Task: estimate the TASK result for interstitial H near the interface of SiO2 on GaN(1-100) (0.9 Å into the amorphous SiO2 from interface 2, bonded to 1 O at charge +1, bonded to 1 Si at charge -1) (remark: one site in one model; shallow levels aren't counted; its depth differs with its charge).
Answer: thermodynamically stable charge state for EF at the GaN valence band maximum 1 e and stable charge state for the Fermi level at the GaN conduction band minimum -1 e